Crystal & Theory & Remark & Reaction barrier referenced to the separately adsorbed reactants [eV] \\
\hline
the reaction TiF* + H* → Ti* + HF* on Si-terminated C54-TiSi2(111) & rev-vdW-DF2 & this method missed its lab check; the saddle is only one stage's, and another may be higher; DFT didn't follow the whole path; the saddle is mainly another motion than the bond's breaking & 2.21 \\